Computed values

When Ag2PaF7 [C2/c, No. 15] is calculated with r2SCAN with spin-orbit coupling, the spin splitting at the top of the valence band with the r2SCAN meta-GGA is 0.000 meV, the valence-band-edge Rashba constant calculated with r²SCAN is 0.00 eV Å, the r2SCAN spin splitting at the conduction band minimum is 0.000 meV, the Rashba coupling strength αR at the bottom of the conduction band in r2SCAN is 0.00 eV Å and the r2SCAN VBM valley splitting is 0.000 meV.
We ran r2SCAN with spin-orbit coupling on Ta4Rh5Sb5 [I-4, No. 82] and found that its spin splitting at the top of the valence band with the r2SCAN meta-GGA is 4 meV, its valence-band-edge Rashba constant calculated with r²SCAN is 0.12 eV Å, its proportion of spin along one axis at the top of the valence band (r2SCAN meta-GGA) is 62 %, its r²SCAN-calculated overall uniaxial share of spin polarisation at the valence band edge is 37 % and its r2SCAN spin splitting at the conduction band minimum is 15 meV.
We ran r2SCAN with spin-orbit coupling on AgBiTe2 [P3m1] and found that its spin splitting at the top of the valence band with the r2SCAN meta-GGA is 51 meV, its r2SCAN spin splitting at the conduction band minimum is 0.000 meV, its Rashba coupling strength αR at the bottom of the conduction band in r2SCAN is 0.20 eV Å, its fraction of the CBM spin texture along a single axis (r2SCAN) is 50 % and its overall single-axis fraction of the CBM spin texture (r2SCAN) is 50 %.
When TlYTe2 [R-3m, No. 166] is calculated with r2SCAN with spin-orbit coupling, the spin splitting at the top of the valence band with the r2SCAN meta-GGA is 0.000 meV, the valence-band-edge Rashba constant calculated with r²SCAN is 0.00 eV Å, the r2SCAN spin splitting at the conduction band minimum is 0.000 meV, the Rashba coupling strength αR at the bottom of the conduction band in r2SCAN is 0.00 eV Å and the r2SCAN VBM valley splitting is 0.000 meV.
When K2Mg2BiSb [P4/nmm, No. 129] is calculated with r2SCAN with spin-orbit coupling, the spin splitting at the top of the valence band with the r2SCAN meta-GGA is 0.000 meV, the valence-band-edge Rashba constant calculated with r²SCAN is 0.00 eV Å, the r2SCAN spin splitting at the conduction band minimum is 0.000 meV, the Rashba coupling strength αR at the bottom of the conduction band in r2SCAN is 0.00 eV Å and the r2SCAN VBM valley splitting is 0.000 meV.
We ran r2SCAN with spin-orbit coupling on Zn3Al2Sb2Te3 [Imm2, No. 44] and found that its spin splitting at the top of the valence band with the r2SCAN meta-GGA is 1 meV, its valence-band-edge Rashba constant calculated with r²SCAN is 0.07 eV Å, its proportion of spin along one axis at the top of the valence band (r2SCAN meta-GGA) is 97 %, its r²SCAN-calculated overall uniaxial share of spin polarisation at the valence band edge is 97 % and its r2SCAN spin splitting at the conduction band minimum is 0.000 meV.
We ran r2SCAN with spin-orbit coupling on BiIrSe2S [Pnma, No. 62] and found that its spin splitting at the top of the valence band with the r2SCAN meta-GGA is 0.000 meV, its valence-band-edge Rashba constant calculated with r²SCAN is 0.00 eV Å, its r2SCAN spin splitting at the conduction band minimum is 0.000 meV, its Rashba coupling strength αR at the bottom of the conduction band in r2SCAN is 0.00 eV Å and its r2SCAN VBM valley splitting is 0.000 meV.
We ran r2SCAN with spin-orbit coupling on Bi2MgSe4 [R-3m, No. 166] and found that its spin splitting at the top of the valence band with the r2SCAN meta-GGA is 0.000 meV, its valence-band-edge Rashba constant calculated with r²SCAN is 0.00 eV Å, its r2SCAN spin splitting at the conduction band minimum is 0.000 meV, its Rashba coupling strength αR at the bottom of the conduction band in r2SCAN is 0.00 eV Å and its r2SCAN VBM valley splitting is 0.000 meV.
When NaCaBi [F-43m, No. 216] is calculated with r2SCAN with spin-orbit coupling, the spin splitting at the top of the valence band with the r2SCAN meta-GGA is 0.000 meV, the r2SCAN spin splitting at the conduction band minimum is 0.000 meV, the Rashba coupling strength αR at the bottom of the conduction band in r2SCAN is 0.00 eV Å and the r2SCAN VBM valley splitting is 0.000 meV.
When SbB3S6 [R3, No. 146] is calculated with r2SCAN with spin-orbit coupling, the spin splitting at the top of the valence band with the r2SCAN meta-GGA is 0.000 meV, the r2SCAN spin splitting at the conduction band minimum is 55 meV and the r2SCAN VBM valley splitting is 0.000 meV.
We ran r2SCAN with spin-orbit coupling on Zr3Rh2IrBi3 [Imm2, No. 44] and found that its spin splitting at the top of the valence band with the r2SCAN meta-GGA is 0.000 meV, its r2SCAN spin splitting at the conduction band minimum is 4 meV, its Rashba coupling strength αR at the bottom of the conduction band in r2SCAN is 0.18 eV Å, its fraction of the CBM spin texture along a single axis (r2SCAN) is 98 % and its overall single-axis fraction of the CBM spin texture (r2SCAN) is 98 %.
When CaAgP [Pnma, No. 62] is calculated with r2SCAN with spin-orbit coupling, the spin splitting at the top of the valence band with the r2SCAN meta-GGA is 0.000 meV, the valence-band-edge Rashba constant calculated with r²SCAN is 0.00 eV Å, the r2SCAN spin splitting at the conduction band minimum is 0.000 meV, the Rashba coupling strength αR at the bottom of the conduction band in r2SCAN is 0.00 eV Å and the r2SCAN VBM valley splitting is 0.000 meV.
We ran r2SCAN with spin-orbit coupling on CaCuAs [P6_3/mmc, No. 194] and found that its spin splitting at the top of the valence band with the r2SCAN meta-GGA is 0.000 meV, its valence-band-edge Rashba constant calculated with r²SCAN is 0.00 eV Å, its r2SCAN spin splitting at the conduction band minimum is 0.000 meV, its Rashba coupling strength αR at the bottom of the conduction band in r2SCAN is 0.00 eV Å and its r2SCAN VBM valley splitting is 0.000 meV.
We ran r2SCAN with spin-orbit coupling on Li4Cu2Se3 [I4/mmm] and found that its spin splitting at the top of the valence band with the r2SCAN meta-GGA is 0.000 meV, its valence-band-edge Rashba constant calculated with r²SCAN is 0.00 eV Å, its r2SCAN spin splitting at the conduction band minimum is 0.000 meV, its Rashba coupling strength αR at the bottom of the conduction band in r2SCAN is 0.00 eV Å and its r2SCAN VBM valley splitting is 0.000 meV.
We ran r2SCAN with spin-orbit coupling on CsCdBrCl2 [P4/mmm, No. 123] and found that its spin splitting at the top of the valence band with the r2SCAN meta-GGA is 0.000 meV, its valence-band-edge Rashba constant calculated with r²SCAN is 0.00 eV Å, its r2SCAN spin splitting at the conduction band minimum is 0.000 meV, its Rashba coupling strength αR at the bottom of the conduction band in r2SCAN is 0.00 eV Å and its r2SCAN VBM valley splitting is 0.000 meV.
We ran r2SCAN with spin-orbit coupling on CsNaRe2O8 [P-3m1, No. 164] and found that its spin splitting at the top of the valence band with the r2SCAN meta-GGA is 0.000 meV, its valence-band-edge Rashba constant calculated with r²SCAN is 0.00 eV Å, its r2SCAN spin splitting at the conduction band minimum is 0.000 meV, its Rashba coupling strength αR at the bottom of the conduction band in r2SCAN is 0.00 eV Å and its r2SCAN VBM valley splitting is 0.000 meV.
When LuHBr2 [R3m, No. 160] is calculated with r2SCAN with spin-orbit coupling, the spin splitting at the top of the valence band with the r2SCAN meta-GGA is 0.000 meV, the valence-band-edge Rashba constant calculated with r²SCAN is 0.00 eV Å, the r2SCAN spin splitting at the conduction band minimum is 32 meV and the r2SCAN VBM valley splitting is 0.000 meV.
When Hg2CdZnTe4 [I-42m, No. 121] is calculated with r2SCAN with spin-orbit coupling, the spin splitting at the top of the valence band with the r2SCAN meta-GGA is 1 meV, the valence-band-edge Rashba constant calculated with r²SCAN is 0.29 eV Å, the r2SCAN spin splitting at the conduction band minimum is 0.000 meV, the Rashba coupling strength αR at the bottom of the conduction band in r2SCAN is 0.18 eV Å and the fraction of the CBM spin texture along a single axis (r2SCAN) is 50 %.
We ran r2SCAN with spin-orbit coupling on K3LuI6 [C2, No. 5] and found that its spin splitting at the top of the valence band with the r2SCAN meta-GGA is 0.000 meV, its valence-band-edge Rashba constant calculated with r²SCAN is 0.02 eV Å, its r2SCAN spin splitting at the conduction band minimum is 0.000 meV, its Rashba coupling strength αR at the bottom of the conduction band in r2SCAN is 0.01 eV Å and its r2SCAN VBM valley splitting is 0.000 meV.
When Pb2AlBr7 [P1, No. 1] is calculated with r2SCAN with spin-orbit coupling, the spin splitting at the top of the valence band with the r2SCAN meta-GGA is 140 meV, the valence-band-edge Rashba constant calculated with r²SCAN is 0.79 eV Å, the proportion of spin along one axis at the top of the valence band (r2SCAN meta-GGA) is 100 %, the r²SCAN-calculated overall uniaxial share of spin polarisation at the valence band edge is 97 % and the r2SCAN spin splitting at the conduction band minimum is 356 meV.